First-principles data

OFR2 predicts that tetragonal La5YAu4Li2 (space group I4mm) has an average DOS within approximately ±0.4 eV of the Fermi level of 1.006 states/eV per atom.

WC gives In2GaB6 (space group R-3m) a ΔH_f of 0.48 eV per atom.

LC-ωPBE gives Na3RbAg2Bi2 (space group Pm) a Debye temperature from elastic constants of 145.7 K.

WC predicts that trigonal SbGa3N3As (space group P3m1) (remark: doubtful: it includes the strain energy of another functional's geometry) has a ΔH_f of 0.10 eV per atom.

rev-vdW-DF2 predicts that rhombohedral HfSe2 (space group R-3m) (+3% biaxial strain in the (0001) plane) has a V/N of 26.9 Å³/atom.

hybrid DFT (HSE06) predicts that trigonal Cd3Be3Se4Te2 (space group P3m1) has a V/N of 24.6 Å³/atom.

DFT (r2SCAN) predicts that Zn3Ge3P3SbAs2 (space group Cm) has a ΔH_f of -0.19 eV per atom.

CHGNet 0.3.0 (machine-learned potential) gives trigonal Zn2Cd4SeTe5 (space group P3m1) (+3% biaxial strain in the (0001) plane) a lowest zone-center optical phonon frequency (negative if imaginary) of 10.50 cm⁻¹.

DFT (r2SCAN) predicts that tetragonal Na2GeN2 (space group I4/mmm) (+1.5% biaxial strain in the (100) plane, other dimensions held) has a lowest zone-center optical phonon frequency (negative if imaginary) of 105.5 cm⁻¹.

DFT (PBEsol) predicts that rhombohedral Ba3PtAu2Sb3 (space group R32) has a ΔH_f of -0.93 eV per atom.

DFT (PBEsol) gives TiNiGa (space group P-62m) (-1% biaxial strain in the (10-10) plane) an average DOS within approximately ±0.2 eV of the Fermi level of 0.667 states/eV per atom, an E_strain of 2.367 meV atom⁻¹ and a mean biaxial stress (tension positive) of -2.908 GPa.

DFT (r2SCAN) predicts that Sc6AsPS4 (space group C2/m) has an average DOS within approximately ±0.4 eV of the Fermi level of 0.438 states/eV per atom, a highest zone-center phonon frequency of the computed cell of 340.4 cm⁻¹ and an energy relative to the composition-weighted average of Sc3AsS2 and Sc3PS2 in their P-3m1 forms of 1.196 meV atom⁻¹.

DFT (r2SCAN) gives tetragonal CaLu2Au3 (space group P4/mmm) a ΔH_f of -0.90 eV per atom.

optB86b-vdW predicts that hexagonal Mg4Pd2GaAl (space group P-6m2) has an average DOS within approximately ±0.2 eV of the Fermi level of 0.320 states/eV per atom.

DFT (PBEsol) predicts that RhTeS2 (space group C2/m) has a calculated band gap of 0.00 eV.

SevenNet-0 (machine-learned potential) predicts that tetragonal ordered SrGa0.5Al3.5 (space group P-4m2) has a G_Hill of 13.46 GPa, a polycrystalline Young's modulus (Hill) of 36.96 GPa, a C11 of 65.77 GPa, a C12 of 29.00 GPa, a C13 of 44.63 GPa and a C33 of 80.31 GPa.